Simulation summary

| Formula | Symmetry | Method | Remark | Formation enthalpy [eV atom⁻¹] |
|---|---|---|---|---|
| ZrHfBa₂O₆ | P4/mmm, #123 | r2SCAN | doubtful: it includes the strain energy of another functional's geometry | -3.67 |